tetragonal KScNb₂O₆ (P4/mmm, #123) by DFT (PBE) -> lattice constant a 4.021 Å, lattice constant c 7.940 Å, density 4.734 g/cm³, mean distance to the nearest neighbour 2.147 Å
orthorhombic SrAl₂ZrO₆ (Imm2, #44), 6 GPa by DFT (PBE) -> lattice constant a 5.298 Å, lattice constant b 7.414 Å, lattice constant c 5.230 Å, density 5.316 g/cm³, mean distance to the nearest neighbour 1.954 Å, shortest distance from Al to its first shell of neighbours 1.840 Å
trigonal ordered Hf₀.₅Zr₀.₅SSe (P3m1, #156), -1.2% (0001) biaxial strain by PBE+D3(BJ) -> lattice constant a 3.627 Å, lattice constant c 11.86 Å, density 6.047 g/cm³, mean distance to the nearest neighbour 2.579 Å, shortest distance from Zr to its first shell of neighbours 2.539 Å, longest distance from Zr to its first shell of neighbours 2.680 Å
SnSi5C6 (P3m1) by DFT (PBEsol) -> lattice constant a 3.159 Å, lattice constant c 15.58 Å, density 4.083 g/cm³, mean distance to the nearest neighbour 1.899 Å
rhombohedral Li₂Mg₄CoAu (R-3m, #166), uniaxial [0001] strain of +2.4% by DFT (PBEsol) -> lattice constant a 4.497 Å, lattice constant c 22.75 Å, density 4.590 g/cm³, mean distance to the nearest neighbour 2.736 Å, shortest distance from Li to its first shell of neighbours 2.724 Å, longest distance from Li to its first shell of neighbours 3.219 Å
orthorhombic TiTaSi₂ (Immm, #71), +3% (010) biaxial strain by DFT (PBE) -> lattice constant a 3.678 Å, lattice constant b 4.407 Å, lattice constant c 7.746 Å, density 7.538 g/cm³, mean distance to the nearest neighbour 2.661 Å, shortest distance from Si to its first shell of neighbours 2.651 Å
Ti₂CS MAX phase, 4 GPa by DFT (PBE) -> lattice constant a 3.180 Å, lattice constant c 11.19 Å, density 4.738 g/cm³, mean distance to the nearest neighbour 2.233 Å, shortest distance from S to its first shell of neighbours 2.491 Å, longest distance from S to its first shell of neighbours 2.491 Å; vs lab value: Ti2CS (211 MAX phase, P63/mmc) at ambient pressure: density 4.6 g/cm³; Ti2CS (P63/mmc) at ambient pressure: a = 3.208, c = 11.21 Å (powder, 298 K, synchrotron X-ray diffraction)
trigonal CoNiCu₂ (P3m1, #156), -0.8% (0001) biaxial strain by DFT (PBEsol) -> lattice constant a 2.461 Å, lattice constant c 16.44 Å, density 9.428 g/cm³, mean distance to the nearest neighbour 2.444 Å, shortest distance from Cu to its first shell of neighbours 2.461 Å, longest distance from Cu to its first shell of neighbours 2.548 Å